Simulation summary

## methylated a-SiO2 representing SiOCH, with surface densities of 2.8 nm⁻² for Si-CH3 and 1.4 nm⁻² for OH, Co(CO)3(NO) adsorbed, 1.45 nm² supercell
HSE06-D3(BJ)//r2SCAN+rVV10 results
remark: not checked against measurements; its electronic state is in doubt; one patch of a glass that a learned potential made; the slab may have a lower form
molecular adsorption energy, E(surface + molecule) − E(surface) − E(molecule): -0.57 eV

## amorphous In-Ga-Zn-O (In:Ga:Zn = 1:3:6), O atom (bonded to 1 Ga and 3 Zn at 1.91 to 2.23 Å), defect-free, melt-quenched sample 2
r2SCAN results
remark: such values missed their lab check; a learned potential made the glass
electric quadrupole coupling constant C_Q of the O-17 nucleus: 1.51 MHz
η_Q: 0.08